DFT results

| Formula | Case | Theory | Remark | Shortest bond length O-Al [Å] | Longest bond length O-Al [Å] |
|---|---|---|---|---|---|
| clean amorphous Al2O3 | surface O atom (bonded to 3 Al; 2.8 Å below the adsorbate-free surface's top heavy atom) beside intact adsorbed pyridine, coverage 0.90 per nm² | r2SCAN+rVV10 | one small patch, and a learned potential made the glass; a bond of the surface opens | 1.77 | 1.87 |